First-principles data

Crystal & Space group & System & Theory & Remark & Electron affinity [eV] \\
\hline
ZrTeS$_4$ & - & atomically thin sheet & HLE16 & - & 6.28 \\
3R-WS$_2$ & - & atomically thin sheet, 3-layer-thick film & HSE06+D3(BJ) & doubtful & 3.88 \\
CuHgInTe$_3$ (010) surface & Cm & t$_{film}$ = 11.1 Å & WC & - & 4.18 \\
MgHg2Se3 & Imm2 & (100) surface, 4.3 Å film & DFT-HSE06 & - & 3.72 \\
ZrTiO4 & P21 & (001) surface, 5.1 Å film & DFT-PBEsol & - & 1.91 \\
La$_2$WN$_4$ (001) surface & Fddd & t$_{film}$ = 9.8 Å & DFT-PBEsol & - & 3.76 \\
FrOsF$_6$ (11$\bar{2}$0) surface & R$\bar{3}$ & t$_{film}$ = 4.0 Å & DFT-HSE06 & - & 4.63 \\
ordered K$_{0.8}$Na$_{0.2}$At (11$\bar{2}$0) surface & R$\bar{3}$m & t$_{film}$ = 5.0 Å & DFT-HSE06 & - & 2.04 \\
Al$_2$BAs$_3$ & - & slab cut parallel to the (010) plane, approximately 11 Å thick, indexed in the unit cell of the ordered structure & mBEEF & - & 4.03 \\
Mg$_2$Pb$_3$S$_4$Se (11$\bar{2}$0) surface & R$\bar{3}$m & t$_{film}$ = 6.0 Å & DFT-r2SCAN & - & 4.27 \\
CuAlSeTe (010) surface & Cc & t$_{film}$ = 4.1 Å & DFT-r2SCAN & - & 3.26 \\
SrSnO$_3$ (11$\bar{2}$0) surface & R$\bar{3}$c & t$_{film}$ = 8.6 Å & HISS & - & 3.92 \\